rev-vdW-DF2 predicts that CH₃CH₂CHCH₂(ads) → CH₃CHCHCH₂(ads) + H(ads) on the Ru(10-15) surface (remark: not checked against measurements) has a surface reaction energy ΔE, each adsorbate in its own cell of -0.57 eV.